magnesium zinc selenide MgZnSe2 (P6_3mc, No. 186), +3.6% biaxial strain in (0001), no Poisson relaxation | PET-MAD-S 1.6 (machine-learned potential) | energy relative to the unstrained cell: 22.60 meV/atom | mean in-plane stress, positive in tension: 3.804 GPa
cadmium(II) chloride (R-3m, No. 166), +2% biaxial strain in (0001), no Poisson relaxation | r2SCAN+D3(BJ)-ATM | energy relative to the unstrained cell: 4.837 meV/atom | mean in-plane stress, positive in tension: 1.489 GPa
molybdenum tungsten sulfide MoWS4, two-dimensional crystal, biaxial in-plane strain ε = +6% | DFT (PBE) | energy relative to the unstrained cell: 102.5 meV/atom | mean in-plane stress, positive in tension: 8.280 N/m
Ge4SSe3 (P2_1, No. 4), uniaxial strain ∥ [010]: +1.2% | rev-vdW-DF2 | energy relative to the unstrained cell: 0.162 meV/atom | uniaxial stress, positive in tension: 0.274 GPa
Al2NP (P3m1), +1% biaxial strain in the (0001) plane | r2SCAN meta-GGA | energy relative to the unstrained cell: 2.225 meV/atom | mean in-plane stress, positive in tension: 2.441 GPa
lanthanum niobium oxide La3NbO7 (Cmcm, No. 63), (001)-plane biaxial strain: +2% | DFT (PBE) | energy relative to the unstrained cell: 8.140 meV/atom | mean in-plane stress, positive in tension: 4.311 GPa
C14 TiZn2, (0001)-plane biaxial strain: +3% | BLYP | energy relative to the unstrained cell: 15.75 meV/atom | mean in-plane stress, positive in tension: 5.087 GPa
TiMoGeSi3 (C2, No. 5), (001)-plane biaxial strain: -0.75% | PET-MAD-S 1.6 (machine-learned potential) | energy relative to the unstrained cell: 1.513 meV/atom | mean in-plane stress, positive in tension: -2.364 GPa